Calculated properties

rhombohedral In2GaAl2As5 (#160) by GGA-PBEsol → elastic tensor component C33 124.1 GPa, elastic tensor component C44 29.37 GPa
trigonal In2GaPAs2 (#156), In-site Mg (next to 3 As and 1 P), substituted fraction x = 1/8 by GGA-PBE → substitutional energy -0.04 eV
orthorhombic MnFe2(001) (#69), 11.9 Å thin film by GGA-PBEsol → vacuum work function 5.00 eV
ZrWN2 (P-6), Bi substituting for Zr (3-fold site), 11.1% Bi by GGA-PBE → electronic DOS in a window of about ±0.4 eV centered on the Fermi energy 0.166 states/eV per atom
BiSbSeTe2, neutral Sb-on-Bi antisite in a sheet, simulation box of 35 atoms by GGA-PBE → electron affinity (EA) 4.51 eV
SnSiGe2 (P3m1), Ga substituting for Si (site 2 of 3), 1 in 9 by AM05 → theoretical E_LUMO − E_HOMO 0.000 eV
tetragonal W6RhPt (#123) by GGA-PBEsol → lattice parameter along the a axis 3.942 Å, c 7.880 Å
orthorhombic ordered Si1.5Ge0.5C (#25), neutral Si monovacancy (site 2 of 4), simulation box of 24 atoms by GGA-PBEsol → electronic DOS in a window of about ±0.4 eV centered on the Fermi energy 0.186 states/eV per atom
hexagonal ordered Hf0.5Zr0.5N(11-20) (#187), 9.5 Å thin film by GGA-PBE → specific surface energy 2.44 J/m^2
orthorhombic Si2CGe (#25), Si-site P (next to 2 C), substituted fraction x = 1/16 by GGA-PBE → substitutional energy 0.75 eV
tetragonal ordered Sn0.5Si0.5O2(100) (#82), 13.1 Å thin film by GGA-PBEsol → theoretical band gap 2.55 eV
tetragonal BiSi2TaO8(100) (#119), 3.4 Å thin film by HSE06@PBE → theoretical minimum direct band gap 3.359 eV